1. tetragonal Cr₅Au₃ (P4/mmm): PBEsol (remark: doubtful) atomic volume 14.3 Å3/atom
2. TaW7 (Immm): PBEsol formation energy -0.05 eV/atom
3. Mg2NiGaO6 (R3): PBEsol+DMFT largest paramagnetic-state d-shell local moment at long times 0.085 μB, instantaneous d-shell moment (maximum over sites) 1.209 μB, m*/m_band 1.050
4. triclinic C₈H₆O₄S₂W (P-1), 3 GPa: r2SCAN+rVV10 theoretical lowest direct bandgap 1.772 eV
5. rhombohedral MgVBr₆ (R-3): HSEsol magnetization M 0.12 μB/atom
6. rhombohedral LiRuS₃ (R-3): rVV10 589 nm reflectivity 29.61 %, index of refraction at 589 nm 1.940, extinction coefficient k at 589 nm 1.543, index of refraction at 193 nm 1.642, extinction coefficient k at 193 nm 1.121
7. triclinic CH₃N₃O₂S (P-1), +1% strain applied along the [001] axis: r2SCAN+rVV10 electron effective mass 4.80 m_0
8. orthorhombic Mn₃Co₅ (Pmm2), ε_biax = +4.5% in the (001) plane: r2SCAN average DOS within approximately ±0.2 eV of the Fermi level 0.857 states/eV per atom, spin polarization around the Fermi energy -17.96 %, largest on-site spin moment 3.294 μB
9. orthorhombic ZrRhPdCo (Pmmm): HSE06 (remark: doubtful: it includes the strain energy of another functional's geometry) formation energy -0.81 eV/atom
10. BaFe2Sb4O14 (C2/c): MACE-MPA-0 (machine-learned potential) lowest ω_opt(Γ) (< 0 if imaginary) 14.33 cm-1
11. monoclinic MgSn₂I₆ (C2/m): SCAN0 theoretical lowest direct bandgap 3.689 eV
12. orthorhombic TiTaCu₅Pt (Pmm2), ε_biax = -1.2% in the (001) plane: PBEsol atomic volume 13.2 Å3/atom
13. Zn5HgTe6 (P1): HSE06 theoretical lowest direct bandgap 0.967 eV, median ħω of optical transitions 3.909 eV
14. CuIn2PtO6 (R3): r2SCAN average DOS within approximately ±0.2 eV of the Fermi level 0.389 states/eV per atom, spin polarization around the Fermi energy -100 %, largest on-site spin moment 0.605 μB
15. monoclinic ordered WTe₁.₇₅Se₀.₂₅ (Cm): rev-vdW-DF2 atomic volume 24.9 Å3/atom
16. hexagonal SrMgSi₄ (P6/mmm): PET-OMat-S (machine-learned potential) shear modulus (VRH average) 31.17 GPa, Hill Young's modulus EH 77.13 GPa, VRH Poisson's ratio 0.237